First-principles data

* Cl<sub>4</sub>LiV [#2]: r2SCAN+U+rVV10 highest phonon frequency 411 cm-1, highest longitudinal phonon frequency at gamma 411 cm-1, mean phonon frequency 209 cm-1, Debye temperature of the mean phonon frequency 401 K, widest phonon gap 0 cm-1, zero point energy 38.9 meV/atom
* Ca<sub>4</sub>GeN<sub>4</sub> [#14]: r2SCAN highest phonon frequency 703 cm-1, highest longitudinal phonon frequency at gamma 703 cm-1, mean phonon frequency 319 cm-1, Debye temperature of the mean phonon frequency 612 K, widest phonon gap 14 cm-1, zero point energy 59.3 meV/atom
* FeInO<sub>6</sub>Te [#102]: r2SCAN+U highest phonon frequency 774 cm-1, mean phonon frequency 382 cm-1, Debye temperature of the mean phonon frequency 734 K, widest phonon gap 20 cm-1, zero point energy 71.1 meV/atom, isochoric specific heat at 298 K 0.422 J/(g K)
* CuGd<sub>3</sub>GeS<sub>7</sub> [#173]: r2SCAN highest phonon frequency 435 cm-1, highest longitudinal phonon frequency at gamma 435 cm-1, mean phonon frequency 200 cm-1, Debye temperature of the mean phonon frequency 384 K, widest phonon gap 39 cm-1, zero point energy 37.2 meV/atom
* HSeY [#187]: r2SCAN highest phonon frequency 1191 cm-1, highest longitudinal phonon frequency at gamma 1191 cm-1, mean phonon frequency 440 cm-1, Debye temperature of the mean phonon frequency 844 K, widest phonon gap 522 cm-1, zero point energy 81.8 meV/atom
* Ho<sub>2</sub>O<sub>7</sub>Ti<sub>2</sub> pyrochlore: r2SCAN highest phonon frequency 820 cm-1, mean phonon frequency 341 cm-1, Debye temperature of the mean phonon frequency 653 K, widest phonon gap 92 cm-1, zero point energy 63.3 meV/atom, isochoric specific heat at 298 K 0.397 J/(g K)
* AgB<sub>2</sub>Ba<sub>2</sub>O<sub>6</sub> [#12]: r2SCAN (remark: may be too low, without LO-TO splitting) highest phonon frequency 1358 cm-1
* scheelite GeO<sub>4</sub>Zr: r2SCAN highest phonon frequency 833 cm-1, highest longitudinal phonon frequency at gamma 833 cm-1, mean phonon frequency 415 cm-1, Debye temperature of the mean phonon frequency 796 K, widest phonon gap 11 cm-1, zero point energy 77.2 meV/atom
* Al<sub>3</sub>Pd<sub>2</sub>Sm [#191]: r2SCAN highest phonon frequency 444 cm-1, mean phonon frequency 185 cm-1, Debye temperature of the mean phonon frequency 355 K, widest phonon gap 29 cm-1, zero point energy 34.4 meV/atom, isochoric specific heat at 298 K 0.311 J/(g K)
* ZnRhF6 [R-3]: r2SCAN highest phonon frequency 665 cm-1, highest longitudinal phonon frequency at gamma 650 cm-1, mean phonon frequency 284 cm-1, Debye temperature of the mean phonon frequency 545 K, widest phonon gap 35 cm-1, zero point energy 52.9 meV/atom
* Ca2AlSbO6 [P21/c]: r2SCAN highest phonon frequency 791 cm-1, highest longitudinal phonon frequency at gamma 787 cm-1, mean phonon frequency 378 cm-1, Debye temperature of the mean phonon frequency 724 K, widest phonon gap 44 cm-1, zero point energy 70.2 meV/atom
* MoO<sub>7</sub>TeZn<sub>2</sub> [#4]: r2SCAN highest phonon frequency 945 cm-1, highest longitudinal phonon frequency at gamma 942 cm-1, mean phonon frequency 349 cm-1, Debye temperature of the mean phonon frequency 669 K, widest phonon gap 109 cm-1, zero point energy 64.9 meV/atom